Computed values

SrIr2O6 (C2/m, #12); r2SCAN; density ρ 7.46 g cm⁻³; ΔE vs. competing phases 13 meV per atom; cohesive energy per atom 5.08 eV/atom
PtSn3Se4S4 (R-3m, #166); r²SCAN+rVV10; density ρ 5.78 g cm⁻³; ΔE vs. competing phases 25 meV per atom; cohesive energy per atom 3.77 eV/atom
Be2AlVO6 (P-1); r2SCAN; density ρ 3.78 g cm⁻³; ΔE vs. competing phases 96 meV per atom; cohesive energy per atom 6.10 eV/atom
Zr2TiS3Cl3 (P21/m, #11); r²SCAN+rVV10; density ρ 3.55 g cm⁻³; ΔE vs. competing phases 92 meV per atom; cohesive energy per atom 5.20 eV/atom
Ge2Br (P-3m1); rev-vdW-DF2; density ρ 4.46 g cm⁻³; ΔE vs. competing phases 64 meV per atom
Rh2WO6 (Pbcn, #60); r²SCAN+U; density ρ 8.44 g cm⁻³; ΔE vs. competing phases 17 meV per atom
ZnGe2Se (R3m); r²SCAN+rVV10; density ρ 5.29 g cm⁻³; ΔE vs. competing phases 124 meV per atom; cohesive energy per atom 3.42 eV/atom
NbIn7S2 (P-3m1, #164); r2SCAN; density ρ 6.53 g cm⁻³; ΔE vs. competing phases 31 meV per atom; cohesive energy per atom 3.30 eV/atom; Fermi-level density of states 0.46 per eV per atom